Simulation summary

When SnO2 [P2_1] is calculated with DFT-PBEsol, the average distance from the Sn site to its 4 nearest neighbors is 1.953 angstrom.
When AgAuSnO2 [C2/c] is calculated with DFT-r2SCAN, the average distance from the Sn site to its 4 nearest neighbors is 2.231 angstrom.
When Y2WMoSn2C [Cm] is calculated with DFT-r2SCAN, the average distance from the Sn site to its 4 nearest neighbors is 2.824 angstrom.
We ran HSE06+D3 on SnS2 [P2_1/c] and found that its average distance from the Sn site to its 4 nearest neighbors is 2.403 angstrom.